According to r²SCAN on HSE06 geometries, a tantalum-on-zirconium substitution neighboring a nitrogen-on-oxygen substitution (Ta_Zr–N_O) in baddeleyite (ZrO2) (charge -1, spin 1/2, on the O site with 4 Zr at a mean 2.21 Å, about C1 symmetry, nucleus: Zr with 6 O at 2.07 to 2.32 Å and 1 N at 2.19 Å, 3.26 Å from the atom with the most spin) (remark: hardly checked against measurements for such a metal; the isotropic part is numerically unsure by about 3 MHz; the isotropic part lacks core polarization; in a test radical the isotropic part was over 25% off the all-electron value) has an isotropic ⁹¹Zr hyperfine coupling a of 15.5 MHz. According to HSE, a chromium-on-hafnium substitution (Cr_Hf) in ordered Hf0.5Zr0.5O2 (#7) (polar orthorhombic phase, Hf and Zr in alternate (001) planes, charge +1, spin 1/2, about C1 symmetry, nucleus: Zr with 7 O at 2.03 to 2.30 Å, 3.33 Å from the atom with the most spin) (remark: hardly checked against measurements for such a metal; may be spin-contaminated; the isotropic part is numerically unsure by about 3 MHz; the isotropic part lacks core polarization) has an isotropic ⁹¹Zr hyperfine coupling a of -12.8 MHz. According to HSE, an oxygen-site vacancy (V_O) in ZrSiO4 (#141) (charge +1, spin 1/2, about Cs symmetry, nucleus: Zr with 8 O at 2.11 to 2.29 Å, 3.66 Å from the atom with the most spin) (remark: this charge is never the stable one; the isotropic part is numerically unsure by about 3 MHz; the isotropic part lacks core polarization) has an isotropic ⁹¹Zr hyperfine coupling a of -15.2 MHz.